Crystal & Symmetry & Case & Theory & Remark & Ionization potential [eV] \\
\hline
TlGeSbBr6 & P312 & (11-20) surface, 3.6 Å film & N12 & - & 6.13 \\
Cd$_{2}$HgS$_{3}$ (11$\bar{2}$0) & P3m1 & 8.3 Å slab & r2SCAN & - & 6.08 \\
Ba2Cu2O3 & - & (100) film, about 13 Å thick (on the ordered crystal's own axes), with Pb for the outermost Ba & HISS & - & 5.47 \\
pyrite-type SiN$_{2}$ (110) & - & 7.9 Å slab & BEEF-vdW & - & 5.80 \\
LiLa$_{2}$TaO$_{6}$ (11$\bar{2}$0) & R$\bar{3}$ & 11.3 Å slab & r2SCAN & doubtful: the cells may differ in a second way, such as a distortion that only some of them made, so their differences needn't come from the stated change & 6.69 \\
CuInS2 & - & (010) film, about 8 Å thick (on the ordered crystal's own axes), with Te for the outermost S & BLYP & - & 4.91 \\
CsPSSe$_{2}$ (110) & Immm & 11.4 Å slab & HSE06 & - & 5.52 \\
InGaAl₃Sb₅ & R3m & (11-20) surface plane, slab thickness = 8.8 Å & SCAN+rVV10 & - & 4.93 \\
HgZn$_{3}$Se$_{4}$ (11$\bar{2}$0) & P3m1 & 4.1 Å slab & PBEsol & - & 5.89 \\
VAlO$_{3}$ (100) & P2$_{1}$/m & 19.6 Å slab & r2SCAN & not the ground state & 5.00 \\
K2Li3Br5 & C2/m & (010) surface, 4.2 Å film & r2SCAN+D4 & - & 6.89 \\
beta-strontium cyanamide (11$\bar{2}$0) & R$\bar{3}$m & 3.9 Å slab & HSE06 & - & 5.58 \\
K$_{2}$PdS$_{2}$ (010) & Cmc2$_{1}$ & 17.2 Å slab & HSE06 & - & 3.77 \\
Y$_{2}$CBr$_{2}$ & R$\bar{3}$m & two-dimensional crystal, 3 layers thick & LDA & - & 5.89 \\
RbAuCdS$_{2}$ (001) & Pcca & 3.5 Å slab & vdW-DF3-opt1 & - & 5.07 \\
In$_{3}$GaPSb$_{3}$ (11$\bar{2}$0) & R3m & 6.6 Å slab & HISS & - & 5.29 \\
lead dioxide (PbO$_{2}$) & Pnma & (001) surface plane, 8.5 Å slab & LDA & doubtful: the cells may differ in a second way, such as a distortion that only some of them made, so their differences needn't come from the stated change & 8.28 \\
Hf4SSe6Te & Cm & sheet, 1 layer & r2SCAN+D3(BJ)-ATM & - & 5.45 \\
SnGe$_{3}$S$_{2}$Se$_{2}$ (11$\bar{2}$0) & R3m & 3.9 Å slab & LDA & - & 4.94 \\
Cd2HgSe2Te & Imm2 & (100) surface, 11.0 Å film & r2SCAN & - & 5.46 \\
In2Ga3As4Sb & I-4m2 & (100) surface, 4.2 Å film & r2SCAN & - & 4.72 \\
magnesium cyanamide (MgCN$_{2}$) & - & thin (11$\bar{2}$0)-oriented layer, with a thickness of about 8 Å & r2SCAN & - & 5.50 \\
Fr$_{2}$SnI$_{4}$ (100) & I4/mmm & 9.2 Å slab & r2SCAN & - & 4.80 \\
strontium tungstate (SrWO$_{4}$) & Cmc2$_{1}$ & (110) surface plane, 11.2 Å slab & PBEsol & doubtful: the cells may differ in a second way, such as a distortion that only some of them made, so their differences needn't come from the stated change & 6.06 \\